First-principles data

We ran PBEsol on a (100)-oriented surface of yttrium iridium phosphide YIr2P2 (P4/nmm, tetragonal) (4.1 Å thick film) and found that its electronic density of states near the Fermi level (within about 0.2 eV) is 0.787 states/eV per atom.
When the Pt-Ag compound Pt2Ag3 (R-3m, rhombohedral) is calculated with MS-PBEl, the electronic density of states near the Fermi level (within about 0.2 eV) is 0.372 states/eV per atom.
We ran HSE12s on a (10-10)-oriented surface of scandium hafnium phosphide ScHfP2 (R-3m, rhombohedral) (10.6 Å thick film) and found that its electronic density of states near the Fermi level (within about 0.2 eV) is 0.395 states/eV per atom.
We ran r2SCAN on Sn3Ge2Si7 (Cm, monoclinic) and found that its enthalpy of formation is 0.11 eV atom⁻¹.
We ran PET-MAD-S 1.6 (machine-learned potential) on a (10-11)-oriented surface of Ta-Cr compound Ta12Cr (R-3m, rhombohedral) (13.8 Å thick film) and found that its surface energy is 2.74 J m-2.
When a substitutional Cl impurity at the O site (next to 1 Ga and 1 Ta) in barium gallium tantalum oxide Ba4GaTaO8 (Cmmm, orthorhombic) (1 of 24 replaced) is calculated with HSE06, the calculated largest eigenvalue gap in the neighborhood of the Fermi level is 4.561 eV and the calculated highest occupied to lowest unoccupied eigenvalue gap is 0.000 eV.
When a (100)-oriented surface of sodium indium bromide Na4InBr5 (I4/m, tetragonal) (14.4 Å thick film) is calculated with r2SCAN, the surface energy is 0.18 J m-2.
When a (010)-oriented surface of orthorhombic-I hafnium oxide (5.0 Å thick film) is calculated with N12, the CBM depth below vacuum is 3.17 eV. When HfO2 (phase not stated) is measured, the electron affinity is 2.7 eV.